Simulation summary

Sr$_3$Pd$_7$Pt$_2$ (R$\bar{3}$m, no. 166) by DFT (r2SCAN) -> Bader partial charge averaged over Sr sites 1.37 e, Bader partial charge averaged over Pd sites -0.45 e, Bader partial charge averaged over Pt sites -0.50 e
MgAgAu (Cmcm, no. 63) by DFT (r2SCAN) -> electric field gradient (EFG) V$_{zz}$ at magnesium nuclei 0.34 ×10²¹ V/m², η of the EFG at Mg 0.72, magnitude of the Mg quadrupole coupling constant 1.63 MHz, Mg NQR frequency ν$_{NQR}$ (highest line) 0.453 MHz, electric field gradient (EFG) V$_{zz}$ at silver nuclei 0.89 ×10²¹ V/m², η of the EFG at Ag 0.69